Calculated properties

Formula  Space group  Case  Theory  Result
orthorhombic Ga2PtCa(010)  Cmcm, No. 63  10.1 Å film  PBEsol  N(E) within ~0.2 eV of E_F 0.474 states/eV per atom
hexagonal Mg3N2(10-10)  P6_3/mmc, No. 194  12.0 Å film  LAK  VBM depth below vacuum 3.51 eV
tetragonal VPb2O4  I4/mmm, No. 139  -  PBEsol  N(E) within ~0.4 eV of E_F 0.283 states/eV per atom; spin polarization near E_F 77.67 %; maximum atom-resolved spin moment 0.720 Bohr magnetons
trigonal Ga6P5Sb  P3m1, No. 156  In_Ga (site 2 of 6), 1 in 24  HSE06  calculated largest eigenvalue gap in the neighborhood of the Fermi level 0.343 eV; calculated energy of the lowest unoccupied state relative to the highest occupied state 0.343 eV
In2Ga2PAs3  Amm2  Al substituting for In, 1 in 8  r2SCAN  lattice constant a 4.090 angstrom; lattice constant b 8.210 angstrom; lattice constant c 11.67 angstrom; average bond length at the dopant site (4 nearest neighbors) 2.450 angstrom; lattice volume change on a per-atom basis -1.417 %
orthorhombic Si8C2Sn5Ge  Amm2, No. 38  -  PBEsol  average volume per atom 21.0 Å³ per atom
tetragonal Ga2Co2Ir2FeMn  P-4m2, No. 115  -  r²SCAN-L  N(E) within ~0.4 eV of E_F 0.367 states/eV per atom; spin polarization near E_F 50.69 %; maximum atom-resolved spin moment 3.241 Bohr magnetons
rhombohedral NiPt2Co5  R3m, No. 160  -  r2SCAN  ΔE_f 0.03 eV/atom